Simulation summary

crystal; symmetry; case; theory; remark; result
hafnon (hafnium(IV) silicate); -; Bi substituting for Hf (BiHf), charge 0, spin 1/2, about D2d symmetry, nucleus: Hf with 8 O at 2.09 to 2.26 Å, 6.6 Å from the atom with the most spin, mean of 4 alike; hybrid DFT (HSE06); -; "net spin on the atom (in its Voronoi cell) 0.001 electrons; net d spin on the atom (in its PAW sphere) 0.001 electrons"
ferroelectric LiTaO3; R3c; Bi on Li's site; r2SCAN with HSE06 band edges; an unsure finite-size correction; "zero phonon line (electron capture at charge +4) 3.63 eV; relaxation energy (electron capture at charge +4) 1.24 eV; mean phonon energy (electron capture at charge +4) 69 meV; lower bound on the Huang Rhys factor (electron capture at charge +4) 17.8; classical barrier to nonradiative capture (electron capture at charge +4) 1.15 eV; emission width at 300 K (electron capture at charge +4) 0.74 eV"
protonolysis reaction TiBr3I(g) + HI(g) → TiBr2I2(g) + HBr(g); -; -; PBE0-D3(BJ)//ωB97X-D3(BJ); the same calculation in ωB97M-V missed its lab check on transition metals' reaction enthalpies; reaction enthalpy at 298 K 8.6 kJ/mol
the aqueous cleavage of the Sn-O bond of Sn(CH3)(OH)2-OSn(OH)2CH3 (a cluster model of a tin-oxo resist) by HF2⁻; -; 3 further explicit waters, etchant at 1 mol/L, an alternative to the lowest path found, a path on which the metal first binds the new group; ωB97M-V/C-PCM//B3LYP-D4; "this method missed its lab check; the metal has fewer neighbors than in many solids, so may react far more easily than its film; the metal may hold too few waters; ωB97M-V's barriers on metals are below measured ones; forms with a further bridge, which can be much lower, were left out"; Gibbs energy barrier at 25 °C (largest rise from the reactants or any minimum reached first) 34.0 kJ/mol
net deposition reaction 2 RuH2(PF3)4(gas) + 3 SiCl4(gas) + 4 H2(gas) = Ru2Si3(solid) + 8 PF3(gas) + 12 HCl(gas); -; -; rev-vdW-DF2; this method missed its lab check, putting depositions too far uphill; "electronic reaction energy 10.12 eV; reaction free energy with each gas at 1 bar (200 °C) 1.37 eV; reaction free energy with each gas at 1 bar (300 °C) -0.33 eV; reaction free energy with each gas at 1 bar (400 °C) -2.00 eV"
H3PO4-promoted hydrolysis of the Si-O linkage of Si(OH)2F-OH in water; -; 3 additional explicit water molecules, 1 M etchant, associative mechanism; ωB97M-V/SMD//B3LYP-D4; this method missed its lab check; "Gibbs energy of the fourth transition state relative to the separated reactants (Si-O breaks, 25 °C) 56.0 kJ/mol; Gibbs energy of the product complex relative to the separated reactants (25 °C) 16.1 kJ/mol"
monoclinic ZrO2; P21/c; Pt on Zr's site, net spin 0 μB at charge -2 and 1 μB at charge -3; HISS; "one charge is never the lowest (negative U); this method missed its lab check"; "transition level above valence band (-2/-3) 5.79 eV; transition level below conduction band (-2/-3) 0.35 eV"
subsurface interstitial F under the Al-terminated Al3Ti(110) surface; -; 1.4 F atoms/nm², most stable site 2.15 to 5 Å deep; r2SCAN+rVV10 on rescaled rev-vdW-DF2 geometries; the same calculation in rev-vdW-DF2 missed its lab check on pure metals; "absorption energy (F taken from gaseous HF minus ½ H2, negative if exothermic) 0.78 eV; energy relative to F on the surface 2.39 eV"
transition state of the gas-phase protolysis SiH(N(CH3)2)3 + N2H4 → SiH(N(CH3)2)2(NHNH2) + HN(CH3)2; -; on the singlet potential energy surface; ωB97X-D3(BJ); -; "magnitude of the imaginary frequency 1309 cm-1; total Hirshfeld charge on the first reactant's atoms 0.00 e"
H2F3⁻-induced Si–N scission of Si(OSiH3)2(NH2)-NHSiH3 (SiON cluster model) in water; -; 3 additional explicit water molecules, 1 M etchant, associative mechanism; ωB97M-V/SMD//B3LYP-D4; "this method missed its lab check; probably overstates the barrier, as another protonated group would leave first; ωB97M-V's Si-N barriers are far below those from measured etch rates"; "gas-phase electronic part of the Gibbs energy barrier at 25 °C 77.0 kJ/mol; continuum solvation part of the Gibbs energy barrier at 25 °C -38.2 kJ/mol; zero-point part of the Gibbs energy barrier at 25 °C 8.8 kJ/mol; thermal enthalpy part of the Gibbs energy barrier at 25 °C -1.7 kJ/mol; entropic (-TΔS) part of the Gibbs energy barrier at 25 °C 3.8 kJ/mol"
sublimation Mg2(C9H20NSi)4(s) → Mg2(C9H20NSi)4(g) (C9H20NSi has SMILES C[Si](C)(C)[N-]C1CCCCC1); -; crystalline molecular solid, P-1 symmetry, primitive-cell Z = 1; rev-vdW-DF2; "this method missed its lab check on differences between like compounds; probably too high, as the crystal has no thermal expansion or disorder; a very soft mode may overstate the entropy and pressure"; sublimation entropy at 298 K and 1 bar 292 J/(mol K)
amorphous indium-gallium oxide (3:1 In:Ga); -; "O atom (bonded to 4 In; 3.46 Å from the defect) at an O vacancy (charge 0; the missing O was bonded to 4 In; nearest metals In at 1.7 Å, In at 2.2 Å, In at 2.4 Å, In at 2.8 Å and In at 3.3 Å)"; DFT (r2SCAN); "such values missed their lab check; a learned potential made the glass; it may ionize in a larger cell"; "quadrupole coupling C_Q of ¹⁷O 2.21 MHz; field-gradient asymmetry η 0.64"
the aqueous cleavage of the Si-O bond of Si(OH)3-OH by water (helped by ethylenediamine); -; 3 further explicit waters, etchant at 1 mol/L, associative path; PBE0-D3(BJ)/SMD//B3LYP-D4; "this method missed its lab check; the change with temperature is unreliable"; log10 of the Eyring rate per bond in s⁻¹ (80 °C, 1 mol/L of etchant) 3.8
α-cristobalite SiO2(101) with 4.9 F per nm²; -; ligand transfer F* + ZrCl4 → Cl* + ZrFCl3, which hands Cl to a top Si atom (originally bonded to 3 O and 1 F), 1.63 nm² cell; RPBE//r2SCAN+rVV10; "r2SCAN+rVV10 missed its lab check on barriers; a higher saddle may lie on the way"; "activation barrier (from the adsorbed state) 1.41 eV; transition-state energy (relative to the separated reactants) 1.71 eV; reverse barrier (from the adsorbed products) 1.10 eV; overall barrier (largest rise from any state to a later one, desorption included) 1.71 eV"
O vacancy with 2 F atoms added near the interface between Al2O3 and In0.5Ga0.5As(110); -; in amorphous Al2O3, 0.3 Å from interface 1, where Al2O3 meets the top (110) surface of In0.5Ga0.5As; HISS; "one site in one model; includes a wider rearrangement of the stack; not checked against measurements"; "passivation reaction energy (negative if exothermic) exchanging atoms with F2 molecules (Fermi level at mid-gap of In0.5Ga0.5As) -8.39 eV; passivation reaction energy (negative if exothermic) from 2 HF, releasing H2 (Fermi level at mid-gap of In0.5Ga0.5As) -2.31 eV"
hafnium disilicide (HfSi2); #63; unsupported (010) film with a thickness of 1.7 nm, made, 11-atomic-layer slab, both surfaces Si-terminated, unrelaxed spacing of 2.10 Å to the subsurface Hf layer, T = 300 K, transport along [001]; RPBE on rescaled r2SCAN geometries; not checked against measurements; "ballistic conductance per width 12.2 G₀/nm; ballistic conductance per cross-sectional area 0.550 ×10¹⁵ S/m²; ratio to the bulk's ballistic conductance per area 1.28; ratio to the bulk's conductivity (at the same constant relaxation time) 1.16"